Computed values

Q: What does DFT (PBEsol) give for a neutral B_Pt center (3-fold site) in Cu3Pt9B5 in P-62m (34 atoms per supercell, pure elements as reference)?
A: The energy of formation is 2.71 eV.